DFT results

DFT-r2SCAN predicts that HfAuB4 (space group No. 191) has a calculated bandgap energy of 0.00 eV.
r2SCAN-L predicts that MgNiPtIn (space group No. 123) has a calculated bandgap energy of 0.00 eV.
HISS predicts that Ti4PtNiAl6 (space group No. 44) has a calculated bandgap energy of 0.00 eV.
r2SCANh gives AsCl5 (space group C2/m) (at 1 GPa) a calculated bandgap energy of 2.23 eV.
DFT-HSE06 predicts that RaCaScPO6 (space group No. 216) (on the lattice of RaCaScSbO6) has a calculated bandgap energy of 4.49 eV.
DFT-HSE06 predicts that Sc3Ag3MnSe8 (space group No. 166) has a calculated bandgap energy of 0.00 eV.
DFT-PBEsol gives RaAg2SiS4 (space group No. 23) (+2.4% shear strain between [010] and [001]) a calculated bandgap energy of 0.91 eV.
MN12-SX predicts that Na2PdI6 (space group R-3) has a calculated bandgap energy of 1.08 eV.
r2SCAN+rVV10 gives NiTi (space group P-3) (+3.38% shear strain between [0001] and [1-100]) a calculated bandgap energy of 0.00 eV. In experiments on unstrained NiTi (phase not stated), the band gap is 0 eV (metallic, no gap).
evGW0@r2SCAN predicts that Ti3Pt4Bi4 (space group I-42m) (+2% biaxial strain in the (100) plane) has a calculated bandgap energy of 0.54 eV.
MS-PBEl predicts that Sc3RuIr2In3 (space group No. 189) has a calculated bandgap energy of 0.00 eV.
DFT-r2SCAN predicts that Nb5Cr (space group No. 65) (+2% biaxial strain in the (001) plane, other dimensions held) has a calculated bandgap energy of 0.00 eV.
DFT (LDA) gives VNi5 (space group No. 12) a calculated bandgap energy of 0.00 eV.
SCAN0 gives Cu2CdO4 (space group No. 88) (-1.5% biaxial strain in the (001) plane) a calculated bandgap energy of 2.69 eV.
r2SCANh gives AgZnGaS3 (space group Cm) (+1% biaxial strain in the (001) plane) a calculated bandgap energy of 1.82 eV.
r2SCAN+D3(BJ) predicts that V4SSe6Te (space group Cm) (on the lattice of Mo4SSe6Te) has a calculated bandgap energy of 0.00 eV.